DFT results

compound	symmetry	system	method	remark	result
V_O + N near the interface of a-Al2O3 on a-InGa3Zn2O8	-	0.7 Å from interface 1 on the amorphous Al2O3 side	HISS	one site in one model; a lower structure may be missing; not checked against measurements	binding energy (positive if bound) relative to a free N atom (Fermi level at the CBM of amorphous InGa3Zn2O8) 5.58 eV
molecular O2 interstitial defect in amorphous InGaO (In/Ga = 3/1)	-	charge -2, as a peroxide ion, with O bonded to In at 2.25 Å, In at 2.27 Å, In at 2.49 Å, and O bonded to In at 2.21 Å, In at 2.27 Å, In at 2.34 Å	r2SCAN meta-GGA	a learned potential made the glass	O-O bond length 1.532 Å; highest harmonic wavenumber of the defect's atoms, with the host held 818 cm-1; mean Bader charge of that O -0.73 e
substrate-free (-201) film of beta-Ga2O3 (C2/m) made up of 6 cationic layers	-	indexed with a = 12.2 Å, b = 3.0 Å, c = 5.8 Å, (2×1) slab, each surface with 2 adsorbed H2O per 45 Å²	r2SCAN+rVV10	not checked against measurements	spacing between cation layers 1 and 2 (counted from the surface, mean of both faces) 1.893 Å; spacing between cation layers 2 and 3 (counted from the surface, mean of both faces) 2.841 Å; spacing between cation layers 3 and 4 (counted from the surface, mean of both faces) 1.845 Å
8-layer MoS2 slab with the stacking sequence AbA BcB CaC AbA BcB CaC AbA BcB	-	stacking written from the bottom layer up, anion sites capitalized	rev-vdW-DF2 with spin-orbit coupling	not checked against measurements	share of the conduction band minimum on layer 3 from the bottom 22 %; share of the conduction band minimum on layer 4 from the bottom 7 %; share of the conduction band minimum on layer 5 from the bottom 2 %; share of the conduction band minimum on layer 6 from the bottom 0.00 %; share of the conduction band minimum on layer 7 from the bottom 0.00 %; share of the conduction band minimum on layer 8 from the bottom 0.00 %
gaseous Mo(NCMe)2⁺	-	cation of: bis(acetonitrile)molybdenum	ωB97M-V//ωB97X-D3(BJ)	-	ground-state spin multiplicity 6
free pair of neutral titanium and lutetium atoms	-	lowest state found, V(r)/(Z_1Z_2e²/4πε_0r)	scalar-relativistic r2SCAN	not checked against measurements; r2SCAN's free Ti atom has a configuration that isn't the lowest in CCSD(T)	screening function (1.6 Å apart) 0.000493; screening function (1.8 Å apart) 0.000160; screening function (2 Å apart) 1.58e-06; screening function (2.2 Å apart) -9.55e-05
beta-N4Si3	-	substitutional P impurity at the N site, on N bonded to 3 Si at 1.74 Å on average, magnetization 0 μB per cell at charge 0 and 1 μB per cell at charge -1	DD-r2SCAN	one charge is never the lowest (negative U); such values missed their lab check	relaxation energy (charge 0, from the geometry of charge -1) 2.00 eV; Huang Rhys factor (charge 0, from the geometry of charge -1) 36; effective phonon energy (charge 0, along the 0/-1 configuration coordinate) 52 meV; relaxation energy (charge -1, from the geometry of charge 0) 1.03 eV; Huang Rhys factor (charge -1, from the geometry of charge 0) 17; effective phonon energy (charge -1, along the 0/-1 configuration coordinate) 54 meV
rhombohedral Bi2Te3	R-3m	F on Te's site, on the 3a site with 6 Bi neighbours at a mean 3.27 Å	DD-RSH-CAM	a charge may not be stable; a further charge may be stable; this method missed its lab check	highest stable charge 1 e; lowest stable charge -1 e
bimolecular gas-phase exchange HfCl4 + SiH(CH3)3 → HfHCl3 + SiCl(CH3)3	-	-	r2SCAN-D4//ωB97X-D3(BJ)	not checked against measurements	reaction enthalpy at 298 K 88.6 kJ/mol
cubic CoSi2	Fm-3m	isolated 0.38 nm thick (110) slab, d = 2 ML, current parallel to [1-10], T = 300 K	r2SCAN meta-GGA	not checked against measurements	ballistic conductance per width (Fermi level shifted by -0.2 eV) 4.91 G₀/nm; ballistic conductance per width (Fermi level shifted by -0.1 eV) 4.45 G₀/nm; ballistic conductance per width (Fermi level shifted by +0.1 eV) 3.67 G₀/nm; ballistic conductance per width (Fermi level shifted by +0.2 eV) 3.28 G₀/nm
cubic InSb	F-43m	APB on (110), with in-plane displacement from the ideal configuration, normal strain ε⊥ = −3%, including work against constant σ⊥, fault repeat distance 30 Å	HSE06 on r2SCAN geometries	not checked against measurements; the cell has little or no gap	calculated band gap without the fault 0.289 eV
the aqueous equilibrium [Ru(H2O)6]³⁺ + C6H5O⁻ ⇌ [Ru(C6H5O)(H2O)5]²⁺ + H2O	-	ligand, in any protonation state: phenolate	LC-ωPBE-D3(BJ)/SMD//B3LYP-D4 with no outer waters	the same calculation in ωB97M-V/SMD missed its lab check; the method's mean absolute error on like measurements is 8.8 log units	log10 of the binding constant at 25 °C 21.6